Simulation summary

With r2SCAN, we obtain for PdAu5Zn8 [I-4] a palladium 4d occupation number per atom of 9.6, a barycentre of the filled part of the Pd 4d band referenced to the Fermi energy of -3.21 eV, a gold 5d occupation number per atom of 9.8, a barycentre of the filled part of the Au 5d band referenced to the Fermi energy of -5.17 eV, a zinc 3d occupation number per atom of 10 and a barycentre of the filled part of the Zn 3d band referenced to the Fermi energy of -7.79 eV. With r2SCAN, we obtain for Rh$_2$PdSi [P4/mmm] a rhodium 4d occupation number per atom of 8.4, a barycentre of the filled part of the Rh 4d band referenced to the Fermi energy of -3.04 eV, a palladium 4d occupation number per atom of 9.3, a barycentre of the filled part of the Pd 4d band referenced to the Fermi energy of -2.49 eV, a silicon 3p occupation number per atom of 2.5 and a barycentre of the filled part of the Si 3p band referenced to the Fermi energy of -5.38 eV. With r2SCAN, we obtain for Mg$_2$Ni$_3$Cu [R$\bar{3}$m] a nickel 3d occupation number per atom of 9.0, a barycentre of the filled part of the Ni 3d band referenced to the Fermi energy of -1.70 eV, a copper 3d occupation number per atom of 9.8 and a barycentre of the filled part of the Cu 3d band referenced to the Fermi energy of -3.34 eV. Calculations on Li2HfS3 [C2/m] with r2SCAN yield a hafnium 5d occupation number per atom of 2.6, a sulfur 3p occupation number per atom of 4.9 and a centroid of the occupied S 3p PDOS (E$_{VBM}$ = 0) of -2.13 eV. Calculations on MnSeO$_4$ [Pmn2$_1$] with r2SCAN+U yield a manganese 3d occupation number per atom of 5.1, a centroid of the occupied Mn 3d PDOS (E$_{VBM}$ = 0) of -1.92 eV, a selenium 4p occupation number per atom of 1.4, a centroid of the occupied Se 4p PDOS (E$_{VBM}$ = 0) of -6.40 eV, an oxygen 2p occupation number per atom of 4.9 and a centroid of the occupied O 2p PDOS (E$_{VBM}$ = 0) of -3.34 eV. With r2SCAN, we obtain for Hf$_3$Cu$_4$Ge$_4$ [Immm] a hafnium 5d occupation number per atom of 3.2, a barycentre of the filled part of the Hf 5d band referenced to the Fermi energy of -3.09 eV, a copper 3d occupation number per atom of 9.7, a barycentre of the filled part of the Cu 3d band referenced to the Fermi energy of -4.23 eV, a germanium 4s occupation number per atom of 1.3 and a barycentre of the filled part of the Ge 4s band referenced to the Fermi energy of -10.10 eV. Calculations on C$_{20}$H$_{24}$CuN$_{18}$O$_8$ [P$\bar{1}$] with r2SCAN+rVV10 yield a nitrogen 2p occupation number per atom of 2.7, a centroid of the occupied N 2p PDOS (E$_{VBM}$ = 0) of -5.12 eV, a hydrogen 1s occupation number per atom of 0.6 and a centroid of the occupied H 1s PDOS (E$_{VBM}$ = 0) of -6.17 eV. Calculations on La$_6$BiP$_2$Se$_3$ [C2/m] with r2SCAN+rVV10 yield a lanthanum 5d occupation number per atom of 2.0, a lanthanum 4f occupation number per atom of 0.2, a barycentre of the filled part of the La 4f band referenced to the Fermi energy of -2.28 eV, a bismuth 6s occupation number per atom of 1.5, a barycentre of the filled part of the Bi 6s band referenced to the Fermi energy of -10.79 eV and a bismuth 6p occupation number per atom of 3.6. Calculations on BaLa$_2$(Te$_3$O$_8$)(TeO$_3$)$_2$ [C2/c] with r2SCAN yield a barium 5p occupation number per atom of 5.9, a centroid of the occupied Ba 5p PDOS (E$_{VBM}$ = 0) of -10.64 eV, a lanthanum 5d occupation number per atom of 1.1, a centroid of the occupied La 5d PDOS (E$_{VBM}$ = 0) of -3.13 eV, a lanthanum 4f occupation number per atom of 0.2 and a centroid of the occupied La 4f PDOS (E$_{VBM}$ = 0) of -2.09 eV. Calculations on TlIn₂UI₆ [R3] with r2SCAN+U yield a uranium 6d occupation number per atom of 1.8, a uranium 5f occupation number per atom of 3.2, a centroid of the occupied U 5f PDOS (E$_{VBM}$ = 0) of -0.18 eV, an iodine 5p occupation number per atom of 5.3 and a centroid of the occupied I 5p PDOS (E$_{VBM}$ = 0) of -2.49 eV. Calculations on CoPd$_3$Al$_6$ [P3m1] with r2SCAN yield a cobalt 3d occupation number per atom of 8.1, a barycentre of the filled part of the Co 3d band referenced to the Fermi energy of -1.36 eV, a palladium 4d occupation number per atom of 9.3, a barycentre of the filled part of the Pd 4d band referenced to the Fermi energy of -4.24 eV, an aluminum 3p occupation number per atom of 2.1 and a barycentre of the filled part of the Al 3p band referenced to the Fermi energy of -3.58 eV. With r2SCAN, we obtain for Cu$_{10}$ZnFe$_4$Sn$_5$S$_{20}$ [I$\bar{4}$2m] a tin 5s occupation number per atom of 1.3, a centroid of the occupied Sn 5s PDOS (E$_{VBM}$ = 0) of -8.95 eV, a tin 5p occupation number per atom of 2.0, a sulfur 3p occupation number per atom of 4.8 and a centroid of the occupied S 3p PDOS (E$_{VBM}$ = 0) of -4.31 eV. Calculations on Tm$_5$Co$_4$Ge$_{10}$ [P4/mbm] with r2SCAN yield a thulium 5d occupation number per atom of 2.2, a barycentre of the filled part of the Tm 5d band referenced to the Fermi energy of -3.07 eV, a cobalt 3d occupation number per atom of 8.0, a barycentre of the filled part of the Co 3d band referenced to the Fermi energy of -1.76 eV, a germanium 4s occupation number per atom of 1.4 and a barycentre of the filled part of the Ge 4s band referenced to the Fermi energy of -8.84 eV. Calculations on La$_4$CuAg [P4/mmm] with r2SCAN yield a silver 4d occupation number per atom of 9.7 and a barycentre of the filled part of the Ag 4d band referenced to the Fermi energy of -5.08 eV. With r2SCAN+rVV10, we obtain for BaSn2Bi3 [Pmmn] a bismuth 6s occupation number per atom of 1.9, a barycentre of the filled part of the Bi 6s band referenced to the Fermi energy of -10.81 eV, a bismuth 6p occupation number per atom of 3.4 and a barycentre of the filled part of the Bi 6p band referenced to the Fermi energy of -2.45 eV. With r2SCAN, we obtain for LaB2C [Pbam] a lanthanum 5d occupation number per atom of 1.9, a barycentre of the filled part of the La 5d band referenced to the Fermi energy of -3.37 eV, a lanthanum 4f occupation number per atom of 0.2, a barycentre of the filled part of the La 4f band referenced to the Fermi energy of -2.16 eV, a boron 2p occupation number per atom of 2.3 and a barycentre of the filled part of the B 2p band referenced to the Fermi energy of -4.53 eV.